Computed values

GeEt4 adsorbed on bare Cu(111), adsorbed without dissociation, 0.67/nm²
functional: r2SCAN+rVV10
minimum H-Cu distance between adsorbate H and surface Cu: 2.14 Å
largest change in C–H bond distance upon adsorption: 0.016 Å